Calculated properties

- SnZrS2Se2 [No. 12]: optB88-vdW ΔE_f -1.0 eV atom⁻¹
- Mg3Pd4Ga2 [No. 164], (0001) biaxial strain, ε = +2.4%: r²SCAN+SOC mean density of states in a window of roughly ±0.2 eV centred on E_F 0.346 states/eV per atom, average in-plane stress (tensile positive) 4.982 GPa
- NiAs-type IrSn [No. 194], (11-20) biaxial strain, ε = +0.75%: DFT-HSE06 calculated E_gap 0.0 eV
- In2PbMo2O8 [No. 166]: revTPSS conduction-band effective mass 1.69 m0